First-principles data

Formula	Symmetry	System	Method	Remark	Result
orthorhombic La<sub>4</sub>PtS<sub>2</sub>Se	Imma	Imma site ordering, fraction of unlike pairs = 46%	DFT-PBEsol	-	mean atomic volume 25.8 Å³ per atom
tetragonal C<sub>2</sub>CoNi<sub>4</sub>RuZn<sub>2</sub>	I4/mmm	-	DFT-PBEsol	-	formation energy -0.07 eV/atom
tetragonal Ag<sub>5</sub>MgZn<sub>2</sub>	I4/mmm	-	r²SCAN-L	doubtful: the k-mesh, or the interpolation on it, may be too coarse	density of electronic states g(E) within roughly 0.2 eV on either side of the Fermi level 0.299 states/eV per atom
orthorhombic ordered Cs<sub>0.5</sub>Rb<sub>1.5</sub>PBr<sub>5</sub>	Pmm2	-	DFT-r2SCAN	-	mean atomic volume 36.7 Å³ per atom
trigonal Mo<sub>3</sub>NbSe<sub>7</sub>Te	P3m1	-1% biaxial strain parallel to (0001)	GFN1-xTB (tight binding)	-	mean atomic volume 18.9 Å³ per atom
monoclinic CH<sub>7</sub>N<sub>7</sub>O<sub>4</sub>	Pc	-1% biaxial strain parallel to (001)	HSE06+D3(BJ)	doubtful: the cell isn't fully relaxed	calculated energy gap 4.00 eV
rhombohedral AlIn<sub>2</sub>O<sub>6</sub>Ti	R3	-	DFT (LDA)	doubtful: it includes the strain energy of another functional's geometry	formation energy -2.57 eV/atom
rhombohedral ordered In<sub>0.75</sub>Ga<sub>0.25</sub>Se	R3m	+2% biaxial strain parallel to (0001), zero out-of-plane strain	GW (G₀W₀@r²SCAN)	-	calculated smallest valence-to-conduction band gap at the same k-point 1.024 eV